DFT results

At the r²SCAN level, a (10-11)-oriented surface of Ag<sub>2</sub>Au<sub>3</sub>In<sub>3</sub> in P6<sub>3</sub>/mcm (11.0-Å-thick slab) shows a calculated E<sub>gap</sub> of 0.00 eV.